| crystal | symmetry | case | functional | remark | mean electron mass [m_e] |
|---|---|---|---|---|---|
| AgPdK5O2 | P4/mmm | - | DFT (r2SCAN) | doubtful: the gap is so narrow that the bands may be inverted | 0.56 |
| La2RbCsO4 | P-6m2 | uniaxial ε_[1-100] = -3%, ε_⊥ = 0 | DFT (PBEsol) | - | 0.61 |
| C4H5N3O2 | P1 | pressurized to 8 GPa | BLYP+D3 | doubtful | 2.15 |
| C12H6S6 | C2/c | - | r²SCAN+D3(BJ) | doubtful | 2.13 |
| WMg3N4 | C2/m | (001) in-plane biaxial strain of +0.5% | mBJ | - | 1.52 |
| InAg3P2O8 | C2/m | - | DFT (r2SCAN) | - | 0.46 |
| spinel Mg2GeO4 | - | pressurized to 2.5 GPa | DFT (PBEsol) | - | 0.33 |
| TiBaSe3 | P3m1 | - | DFT (r2SCAN) | - | 0.94 |
| Ga2TeSe | P-3m1 | - | vdW-DF-cx | - | 0.08 |
| LiAg2NbSe4 | P-42m | - | DFT (PBEsol) | - | 1.10 |
| AgKO2 | Pmmm | (001) in-plane biaxial strain of -3% | hybrid DFT (HSE06) | - | 0.71 |
| C4H5BrClN3 | P-1 | - | HISS | - | 3.24 |
| Al2MgO4 | R3m | ε_[11-20] = -3.6%, uniaxial | DFT (r2SCAN) | - | 0.44 |
| SnC2N4 | Pn-3m | - | DFT (r2SCAN) | - | 1.15 |
| CdI2-type SiS2 | - | strained +2.25% in shear between [0001] and [11-20] | rMS-RPBEl | doubtful | 0.39 |
| CrLiKO4 | I-4 | (001) in-plane biaxial strain of +1% | DFT (r2SCAN) | - | 4.58 |